Calculated properties

[HSE06] Ca₂PbS₃ (Cmcm), carriers: both: least vertical distance from the holes' band to the next, near its edge, in HSE06 = 0.00 eV
[HSE06] CaCuO₂ (Cmcm), carriers: holes (remark: without spin-orbit coupling): least vertical distance from the holes' band to the next, near its edge, in HSE06 = 0.27 eV
[HSE06] CuZn2InS4 (I-4), carriers: holes: least vertical distance from the holes' band to the next, near its edge, in HSE06 = 0.01 eV
[HSE06] GeSe (germanium selenide) (R-3m), carriers: holes: least vertical distance from the holes' band to the next, near its edge, in HSE06 = 2.65 eV
[HSE06] WMoSe4 (P-6m2), carriers: holes: least vertical distance from the holes' band to the next, near its edge, in HSE06 = 0.38 eV
[HSE06] InSn₂Br₅ (I4/mcm), carriers: holes: least vertical distance from the holes' band to the next, near its edge, in HSE06 = 0.07 eV
[HSE06] tetragonal perovskite TiSnO₃ (P4mm) (remark: or more): least vertical distance from the holes' band to the next, near its edge, in HSE06 = 3.00 eV
[HSE06] GaCl (gallium monochloride) (Fm-3m) (remark: or more): least vertical distance from the holes' band to the next, near its edge, in HSE06 = 3.00 eV
[HSE06] InGeSe (R-3m), carriers: both: least vertical distance from the holes' band to the next, near its edge, in HSE06 = 0.32 eV, contrast between the electrons' and the holes' directions in HSE06 = 9.5, mean mass of the heavier carrier in HSE06 = 0.22 mₑ
[HSE06] CdZn₂BeTe₄ (P-4m2), carriers: both: least vertical distance from the holes' band to the next, near its edge, in HSE06 = 0.10 eV, greater of the two carriers' density-of-states masses in HSE06 = 0.35 mₑ
[HSE06] Ca₂GeTeO₇ (Imma), carriers: both: least vertical distance from the holes' band to the next, near its edge, in HSE06 = 0.13 eV
[HSE06] Ca3PbS4 (I4/mmm), carriers: both: least vertical distance from the holes' band to the next, near its edge, in HSE06 = 1.86 eV
[HSE06] Li₂Ca₄SbAsO₂ (P4/mmm), carriers: both: least vertical distance from the holes' band to the next, near its edge, in HSE06 = 0.55 eV, mean mass of the heavier carrier in HSE06 = 0.24 mₑ